DFT results

H–O bond cleavage in adsorbed OH, leaving H* and O*, on θ-CuAl2(001) with Al termination by optB88-vdW//rev-vdW-DF2 (remark: the same calculation in rev-vdW-DF2 missed its lab check) → activation energy from the adsorbed reactant 0.70 eV
gaseous RuBr2(CO)3, name: dibromotricarbonylruthenium by ωB97M-V//ωB97X-D3(BJ) → ΔE_relax (cation, neutral geometry → cation geometry) -0.58 eV, energy of the relaxed anion relative to the anion at the neutral geometry -0.41 eV